Simulation summary

## WPd<sub>8</sub> (I4/mmm), +3.6% shear strain between [100] and [001]
PBEsol results
density of states within about 0.2 eV of the Fermi level: 0.766 states/eV per atom
energy relative to the unstrained cell: 6.588 meV/atom
shear stress: 4.062 GPa

## InTe2 (P-3m1), +1% biaxial strain in the (10-10) plane, other dimensions held
r2SCAN results
density of states within about 0.2 eV of the Fermi level: 0.594 states/eV per atom
mean Fermi velocity: 7.021 10⁵ m/s
energy relative to the unstrained cell: 1.933 meV/atom
mean in-plane stress, positive in tension: 0.962 GPa

## Sc<sub>2</sub>MnIr<sub>2</sub>NiAl<sub>2</sub> (P-4m2)
BLYP results
density of states within about 0.2 eV of the Fermi level: 0.746 states/eV per atom
spin polarisation near the Fermi level: -51.75 %
largest spin moment on one atom: 2.015 μB

## Nb<sub>2</sub>Ru<sub>3</sub>Mo<sub>4</sub> (P-3m1)
r2SCAN results
density of states within about 0.2 eV of the Fermi level: 0.993 states/eV per atom

## SrRu2Ge2 (I4/mmm)
HSE06 results
density of states within about 0.2 eV of the Fermi level: 0.259 states/eV per atom

## Ba<sub>3</sub>Ag<sub>3</sub>AuIn<sub>2</sub> (Cm), +1% biaxial strain in the (100) plane
LDA results
density of states within about 0.2 eV of the Fermi level: 0.658 states/eV per atom

## Ga<sub>3</sub>Se<sub>4</sub> (R-3m)
r2SCAN+D3(BJ) results
density of states within about 0.2 eV of the Fermi level: 0.162 states/eV per atom

## Sc<sub>4</sub>PdPt<sub>3</sub> (R-3m)
r2SCAN results
density of states within about 0.2 eV of the Fermi level: 0.552 states/eV per atom

## CuTa<sub>2</sub>Sb<sub>3</sub> (P-4m2)
r2SCAN results
density of states within about 0.2 eV of the Fermi level: 0.525 states/eV per atom
shear modulus (Hill average): 79.62 GPa
Young's modulus (Hill average): 199.9 GPa
elastic constant C11: 201.4 GPa
elastic constant C12: 101.8 GPa
elastic constant C13: 92.04 GPa

## CeIrAl<sub>4</sub>Si<sub>2</sub> (P4/mmm)
PBEsol+SOC results
remark: doubtful: the average over energy may be far from the value at the Fermi level itself, and can even change the other way
density of states within about 0.2 eV of the Fermi level: 1.012 states/eV per atom

## CuCo<sub>2</sub>Sn<sub>2</sub> (Pmma), +0.8% biaxial strain in the (100) plane
PBEsol results
density of states within about 0.2 eV of the Fermi level: 0.677 states/eV per atom
spin polarisation near the Fermi level: -18.49 %
largest spin moment on one atom: 0.367 μB
energy relative to the unstrained cell: 1.577 meV/atom
mean in-plane stress, positive in tension: 2.345 GPa

## WPt<sub>2</sub>Co (Cmcm), at 4 GPa
HSE06 results
density of states within about 0.2 eV of the Fermi level: 0.408 states/eV per atom
spin polarisation near the Fermi level: -6.50 %
largest spin moment on one atom: 2.278 μB